Calculated properties

rev-vdW-DF2 gives MoO2Br2 on Mo(110) a ΔE_ZPE upon adsorption of -0.01 eV, a net atoms-in-molecules (AIM) charge of the adsorbate of -2.31 e, an adsorption-induced work function change at a coverage of one adsorbate per 1.12 nm² of -0.33 eV and a harmonic ν_max of the adsorbate of 513 cm^-1. rev-vdW-DF2 predicts that surface-bound HN(CH3)2 on (10-11)-oriented hexagonal MoSi2 with silicon termination has a ΔE_ZPE upon adsorption of 0.08 eV, a net atoms-in-molecules (AIM) charge of the adsorbate of -0.03 e, an adsorption-induced work function change at a coverage of one adsorbate per 1.07 nm² of -1.03 eV and a harmonic ν_max of the adsorbate of 3143 cm^-1. rev-vdW-DF2 gives CF3CHO adsorbed on Ir(211) a ΔE_ZPE upon adsorption of 0.03 eV, a net atoms-in-molecules (AIM) charge of the adsorbate of -0.56 e, an adsorption-induced work function change at a coverage of one adsorbate per 1.09 nm² of 0.30 eV and a harmonic ν_max of the adsorbate of 2853 cm^-1. rev-vdW-DF2 gives Ru(dmpd)2 adsorbed on Ru(10-15) (dmpd: 2,4-dimethylpentadienyl) (remark: some starts fell apart, so it may be short-lived) a ΔE_ZPE upon adsorption of -0.27 eV, a net atoms-in-molecules (AIM) charge of the adsorbate of -0.94 e, an adsorption-induced work function change at a coverage of one adsorbate per 1.69 nm² of -0.90 eV and a harmonic ν_max of the adsorbate of 3102 cm^-1. rev-vdW-DF2 gives CpAl(CH3CH(CH2)CH3)2 on Al/Sc-terminated Al3Sc(111) a ΔE_ZPE upon adsorption of -0.04 eV, a net atoms-in-molecules (AIM) charge of the adsorbate of -0.61 e, an adsorption-induced work function change at a coverage of one adsorbate per 2.03 nm² of -0.31 eV and a harmonic ν_max of the adsorbate of 3125 cm^-1. rev-vdW-DF2 predicts that Al(iPr-amd)(CH3)2 adsorbed on Cu(111) (iPr-amd: N,N'-diisopropylacetamidinate) has a ΔE_ZPE upon adsorption of -0.02 eV, a net atoms-in-molecules (AIM) charge of the adsorbate of -0.01 e, an adsorption-induced work function change at a coverage of one adsorbate per 1.41 nm² of -0.39 eV and a harmonic ν_max of the adsorbate of 3021 cm^-1. rev-vdW-DF2 predicts that ring fragment cyclo[CH2CH2CH2CH2CH2] adsorbed on the Al-terminated RuAl(100) facet has a ΔE_ZPE upon adsorption of -0.02 eV, a net atoms-in-molecules (AIM) charge of the adsorbate of -0.11 e, an adsorption-induced work function change at a coverage of one adsorbate per 1.07 nm² of -0.28 eV and a harmonic ν_max of the adsorbate of 2994 cm^-1. rev-vdW-DF2 predicts that CH3CH2CH2CH3 adsorbed on Rh(211) has a ΔE_ZPE upon adsorption of -0.07 eV, a net atoms-in-molecules (AIM) charge of the adsorbate of 0.01 e, an adsorption-induced work function change at a coverage of one adsorbate per 1.07 nm² of -0.47 eV and a harmonic ν_max of the adsorbate of 3016 cm^-1. rev-vdW-DF2 gives CH3CH2CH3 adsorbed on Si-terminated Mo3Si(110) a ΔE_ZPE upon adsorption of -0.01 eV, a net atoms-in-molecules (AIM) charge of the adsorbate of -0.02 e, an adsorption-induced work function change at a coverage of one adsorbate per 1.35 nm² of -0.25 eV and a harmonic ν_max of the adsorbate of 3002 cm^-1. rev-vdW-DF2 gives SiHI3* on Si-terminated CoSi2(111) a ΔE_ZPE upon adsorption of 0.01 eV, a net atoms-in-molecules (AIM) charge of the adsorbate of 0.00 e, an adsorption-induced work function change at a coverage of one adsorbate per 1.12 nm² of -0.30 eV and a harmonic ν_max of the adsorbate of 2173 cm^-1. rev-vdW-DF2 predicts that Pt(CH3)2(CO)2/PtSi(011), Si-terminated, axes b < a < c has a ΔE_ZPE upon adsorption of -0.01 eV, a net atoms-in-molecules (AIM) charge of the adsorbate of -0.89 e, an adsorption-induced work function change at a coverage of one adsorbate per 1.58 nm² of -0.05 eV and a harmonic ν_max of the adsorbate of 3048 cm^-1.